DFT results

Pb₃AsPO₈ in R3m, 8 GPa
functional: WC
theoretical E_gap: 3.21 eV

HfGeSi₂O₈ in I4̄m2, -3% equibiaxial strain in (001)
functional: PBE0
theoretical E_gap: 4.39 eV